Computed values

Compound	Case	Theory	Remark	log10 of the uptake rate on TiN(100) over that on SiO2 at 250 °C	log10 of the uptake rate on TiN(100) over that on SiO2 at 350 °C
TiN(100) (bare) versus OH-terminated a-SiO2 at 4.1 per nm²	initial uptake of (2,4-dimethylpentadienyl)(ethylcyclopentadienyl)ruthenium after the inhibitor butanal (100 Pa; a full layer wherever it stays), precursor supplied at 10 Pa	transition-state theory on rev-vdW-DF2//r2SCAN+rVV10 (no better than guessing on published processes)	this method missed its lab check on sticking probabilities; first steps on ideal surfaces, not a film's selectivity; one patch of a glass that a learned potential made; the slab has a lower form; this approach missed its lab check on selectivity; uptake on SiO2 is rough; uptake on TiN(100) may be too low	-55.3	-47.5